Simulation summary

| Formula | System | Theory | Remark | Stable charge across the gap of amorphous InGaZnO4 [e] |
|---|---|---|---|---|
| an O vacancy with added 2 F near the interface of amorphous Al2O3 on amorphous InGaZnO4 | 0.6 Å into the amorphous Al2O3 from interface 1 | DFT (r2SCAN) | one site in one model; shallow levels aren't counted; includes a wider rearrangement of the stack | 0.00 |
| O vacancy near the amorphous SiO2/amorphous InGaZnO4 interface (model 2) | layer: amorphous InGaZnO4, distance from interface 1: 4.2 Å, bonded atoms: 3 Ga | hybrid DFT (HSE06) | one site in one model; shallow levels aren't counted; includes a wider rearrangement of the stack; a lower structure may be missing | 2 |
| an O vacancy with added F near the interface of amorphous HfO2 on amorphous InGaZnO4 | 2.4 Å into the amorphous InGaZnO4 from interface 1 | DFT (r2SCAN) | one site in one model; shallow levels aren't counted; includes a wider rearrangement of the stack | 1 |